Calculated properties

formula; system; functional; binding energy for single-H insertion [eV]; relaxation volume of one H interstitial [Å^3]; ΔM_tot of the cell on adding one H atom [Bohr magnetons]
α-Sr2V2O7; H_i center; r2SCAN meta-GGA; -0.41; 1.2; 1
D03 Ta3W; H_i center; r2SCAN meta-GGA; 0.31; 2.8; 0.00